{"compound": "orthorhombic MgAcLaO4", "space_group": "Cmcm", "method": "DFT (r2SCAN)", "distance between the nearest magnesium and oxygen atoms [Å]": 1.96, "distance between the nearest lanthanum and oxygen atoms [Å]": 2.37, "distance between the nearest actinium and oxygen atoms [Å]": 2.45}